Simulation summary

r²SCAN gives Ru₄Hf₃Sc [No. 47] a per-atom electron population of the occupied Sc(3d) states of 1.8, an occupied Sc 3d band centre relative to EF of -2.07 eV, a per-atom electron population of the occupied Hf(5d) states of 2.9, an occupied Hf 5d band centre relative to EF of -2.64 eV, a per-atom electron population of the occupied Ru(4d) states of 7.4 and an occupied Ru 4d band centre relative to EF of -2.32 eV.

HSE06 gives Gd₄Li₄Rb₂S₉ [No. 12] a calculated bandgap of 2.9 eV.

r²SCAN gives La5PdIn4 [P4/mmm] a per-atom electron population of the occupied In(5s) states of 1.2, an occupied In 5s band centre relative to EF of -5.28 eV, a per-atom electron population of the occupied In(5p) states of 2.0 and an occupied In 5p band centre relative to EF of -1.41 eV.

r²SCAN gives Rh₅NiMg₂B₂ [No. 127] a Bader partial charge averaged over Mg sites of 1.63 e, a Bader partial charge averaged over Ni sites of 0.12 e, a Bader partial charge averaged over Rh sites of -0.67 e and a Bader partial charge averaged over B sites of -0.02 e.